With r2SCAN, of the electrons alone, at long wavelengths, we obtain for K3Ba3SbP2 (P-62m) a Δn of 0.028 and an optical refractive index of 2.691.
With r2SCAN, of the electrons alone, at long wavelengths, we obtain for ScC2O3 (P-1, No. 2) a Δn of 0.325 and an optical refractive index of 1.886.
With r2SCAN, of the electrons alone, at long wavelengths, we obtain for Bi2Cs2GeTe5 (R3m, No. 160) a Δn of 1.240 and an optical refractive index of 3.550.
Calculations on NaICl4 (I4/mcm, No. 140) with r2SCAN, of the electrons alone, at long wavelengths yield a Δn of 0.323 and an optical refractive index of 2.024.
With r2SCAN, of the electrons alone, we obtain for magnesium thallium arsenide (MgTlAs) (F-43m, No. 216) a Δn of 0.000 and an optical refractive index of 6.672.
With r2SCAN, of the electrons alone, at long wavelengths, we obtain for CaTaVO6 (Cm) a Δn of 0.269 and an optical refractive index of 2.080.
With HSE06, of the electrons alone, at long wavelengths, we obtain for CsSbO2 (C2/c, No. 15) a Δn of 0.212 and an optical refractive index of 1.787.
Calculations on Hg4BiSe2Cl5 (P21/c, No. 14) with r2SCAN, of the electrons alone, at long wavelengths yield a Δn of 0.243 and an optical refractive index of 2.282.
With r2SCAN, of the electrons alone, at long wavelengths, we obtain for CsHfIO6 (P2/c) a Δn of 0.050 and an optical refractive index of 1.928.
Calculations on HfCs2Cl4F2 (C2/m, No. 12) with r2SCAN, of the electrons alone, at long wavelengths yield a Δn of 0.068 and an optical refractive index of 1.594.
Calculations on calcium copper sulfide (CaCu2S2) (P-3m1, No. 164) with r2SCAN, of the electrons alone yield a Δn of 0.047 and an optical refractive index of 2.728.
With r2SCAN, of the electrons alone, we obtain for thorium tin oxide (ThSnO3) (P4/nmm, No. 129) a Δn of 0.112 and an optical refractive index of 2.388.
Calculations on Ca5MgP4 (P21/m) with r2SCAN, of the electrons alone, at long wavelengths yield a Δn of 0.046 and an optical refractive index of 2.694.
With r2SCAN, of the electrons alone, we obtain for Ba2SeCl2 (P-4m2, No. 115) a Δn of 0.043 and an optical refractive index of 1.913.
Calculations on Pb3KSbTe5 (R3m, No. 160) with r2SCAN, of the electrons alone yield a Δn of 1.341 and an optical refractive index of 4.079.
With r2SCAN, of the electrons alone, at long wavelengths, we obtain for Rb2NaAu3Sb2 (R-3m) a Δn of 0.224 and an optical refractive index of 3.092.
Calculations on SrNaB5O9 (P1, No. 1) with r2SCAN, of the electrons alone, at long wavelengths yield a Δn of 0.074 and an optical refractive index of 1.515.
Calculations on barium calcium chloride (Ba2CaCl6) (Immm, No. 71) with r2SCAN, of the electrons alone yield a Δn of 0.006 and an optical refractive index of 1.692.
Calculations on lithium lanthanum oxide (Li3LaO3) (P63/mmc, No. 194) with HSE06, of the electrons alone, at long wavelengths yield a Δn of 0.151 and an optical refractive index of 1.784.
Calculations on lithium zinc iodide (LiZnI5) (P1, No. 1) with r2SCAN, of the electrons alone, at long wavelengths yield a Δn of 0.680.
With r2SCAN, of the electrons alone, at long wavelengths, we obtain for Y3LiSiSe6S (P63, No. 173) a Δn of 0.028 and an optical refractive index of 2.746.
With HSE06, of the electrons alone, at long wavelengths, we obtain for barium lead hafnium oxide (BaPbHf2O6) (Fm-3m, No. 225) a Δn of 0.000 and an optical refractive index of 2.210.
With r2SCAN, of the electrons alone, we obtain for LuOAt (C2/m, No. 12) a Δn of 0.184 and an optical refractive index of 2.159.
With r2SCAN, of the electrons alone, we obtain for CsBa2Br4Cl (I4/mcm) a Δn of 0.044 and an optical refractive index of 1.769.